DFT results

Within r²SCAN, F at the Σ17 [001] (530) STGB in W (bcc) (dopant on W site, 3.42 dopant atoms/nm²) (remark: the solute changed the boundary's structure) is found to have a minimum F-W distance of 2.17 angstrom, a net Bader charge of the F solute atom of -0.83 e and an expansion normal to the boundary relative to the clean boundary of -0.26 angstrom.